Computed values

At the HSE level, N on C's site next to N on C's site in C (Fd-3m) (charge +1, spin 1/2, about D3d symmetry, nucleus: C with 4 C at 1.53 to 1.54 Å, 3.74 Å from the atom with the most spin, mean of 6 alike) shows a carbon-13 contact hyperfine coupling of 4.04 MHz, a dipolar part of the ¹³C hyperfine interaction, (A∥ − A_iso)/2 of 0.68 MHz, a net spin within the atom's Voronoi cell of 0.004 electrons, a s-orbital spin population in the atom's PAW sphere of 0.001 electrons and an atomic p spin population ρp (PAW sphere) of 0.002 electrons.